DFT results

NbSiO₄ (No. 141) by r²SCAN -> free path beyond which half of the heat is carried at 300 K by the Boltzmann equation in r2SCAN 56.0 nm, share of the heat-carrying phonons' scattering that is by four-phonon collisions at 300 K by the Boltzmann equation in r2SCAN 5.0 %
Mg₃As₂I₁₂ (No. 3) by HSE06 -> volume 40.8 Å³ per atom
CaB₄ (No. 127) by r2SCAN, from the Fermi surface -> mean plasma frequency 2.75 eV
TlBi (No. 51) by r2SCAN+rVV10 -> volume 31.5 Å³ per atom